1. V5MnOs4 (P4/mmm): DFT (PBEsol) wavenumber of the lowest-lying optical phonon at the Brillouin zone centre (negative if imaginary) 61.36 cm⁻¹
2. AlMoNiTa (F-43m): vdW-DF-C09 wavenumber of the lowest-lying optical phonon at the Brillouin zone centre (negative if imaginary) 171.1 cm⁻¹
3. Al2Ga4N5Sb (Cm): PET-OMAD-S (machine-learned potential) (remark: doubtful: it relaxed to a cell whose proportions differ from the given one's by over 8%) wavenumber of the lowest-lying optical phonon at the Brillouin zone centre (negative if imaginary) 63.97 cm⁻¹
4. ordered InP0.6As0.4 (C2): GFN1-xTB (tight binding) wavenumber of the lowest-lying optical phonon at the Brillouin zone centre (negative if imaginary) 50.59 cm⁻¹
5. C7H4Cl2O (P21): rVV10 wavenumber of the lowest-lying optical phonon at the Brillouin zone centre (negative if imaginary) 24.00 cm⁻¹
6. F6FeNb (Fm-3m): rVV10 wavenumber of the lowest-lying optical phonon at the Brillouin zone centre (negative if imaginary) -26.50 cm⁻¹
7. In2Mg (I4/mmm), +4.5% uniaxial strain along [110]: vdW-DF-cx wavenumber of the lowest-lying optical phonon at the Brillouin zone centre (negative if imaginary) 40.27 cm⁻¹
8. CrTa5 (P-3m1): MACE-MPA-0 (machine-learned potential) wavenumber of the lowest-lying optical phonon at the Brillouin zone centre (negative if imaginary) 88.37 cm⁻¹
9. Ca8Rh (Fm-3m): DFT-LDA wavenumber of the lowest-lying optical phonon at the Brillouin zone centre (negative if imaginary) 66.93 cm⁻¹
10. Mg2SSn2Te3 (P4mm): PET-OMat-S (machine-learned potential) wavenumber of the lowest-lying optical phonon at the Brillouin zone centre (negative if imaginary) -99.42 cm⁻¹
11. Li3S3TeV (R3m): r2SCAN meta-GGA wavenumber of the lowest-lying optical phonon at the Brillouin zone centre (negative if imaginary) 55.99 cm⁻¹
12. Hf7P3 (P63mc): PET-OMat-S (machine-learned potential) wavenumber of the lowest-lying optical phonon at the Brillouin zone centre (negative if imaginary) 38.77 cm⁻¹
13. ordered AlAs0.8Sb0.2 (R-3m): PET-OMAD-S (machine-learned potential) wavenumber of the lowest-lying optical phonon at the Brillouin zone centre (negative if imaginary) 50.80 cm⁻¹
14. AuCoMg4Rh2 (R-3m): SevenNet-0 (machine-learned potential) wavenumber of the lowest-lying optical phonon at the Brillouin zone centre (negative if imaginary) 71.08 cm⁻¹
15. Co3IrNi4 (P4/mmm): MACE-MPA-0 (machine-learned potential) wavenumber of the lowest-lying optical phonon at the Brillouin zone centre (negative if imaginary) 70.44 cm⁻¹
16. Ag3CoSr4 (R-3m): PET-OMat-S (machine-learned potential) (remark: not the ground state) wavenumber of the lowest-lying optical phonon at the Brillouin zone centre (negative if imaginary) 46.20 cm⁻¹
17. Ir3MoPt4 (I4/mmm): PET-OMat-S (machine-learned potential) wavenumber of the lowest-lying optical phonon at the Brillouin zone centre (negative if imaginary) 85.01 cm⁻¹
18. C9Cl5N (P-1): SevenNet-0+D3(BJ) (machine-learned potential) wavenumber of the lowest-lying optical phonon at the Brillouin zone centre (negative if imaginary) 21.72 cm⁻¹
19. Ta2MoCo9 (R3m): EAM (force field) wavenumber of the lowest-lying optical phonon at the Brillouin zone centre (negative if imaginary) 81.52 cm⁻¹
20. AlAs2NSb2 (P-3m1): PET-OMAD-S (machine-learned potential) wavenumber of the lowest-lying optical phonon at the Brillouin zone centre (negative if imaginary) -180.2 cm⁻¹
21. Sr5Pd (P4/mmm): DFT (PBEsol) wavenumber of the lowest-lying optical phonon at the Brillouin zone centre (negative if imaginary) 28.80 cm⁻¹
22. GaSeF (P63mc): DFT (PBEsol) wavenumber of the lowest-lying optical phonon at the Brillouin zone centre (negative if imaginary) -48.15 cm⁻¹
23. C4H16Cl4FeN2 (P21/c), at 1.5 GPa: r²SCAN+D3(BJ) wavenumber of the lowest-lying optical phonon at the Brillouin zone centre (negative if imaginary) 36.53 cm⁻¹
24. UCd2O5 (C2/c), +3% biaxial strain in the (001) plane: DFT (PBEsol) wavenumber of the lowest-lying optical phonon at the Brillouin zone centre (negative if imaginary) 59.21 cm⁻¹, ε∞ (isotropic average) 5.112, n_avg (long-wavelength limit, mean over directions) 2.261